{"formula": "NaTl-type LiZn", "case": "cadmium dopant on a zinc site (Cd_{Zn}), site fraction 1/16", "xc": "DFT (LDA)", "N(E) within ~0.4 eV of EF [states/eV per atom]": 0.290}
{"formula": "trigonal InAl2Sb3(11-20) surface", "sg": "P3m1, no. 156", "case": "t_film = 9.0 Å", "xc": "DFT (PBE)", "surface energy σ [J/m^2]": 0.4}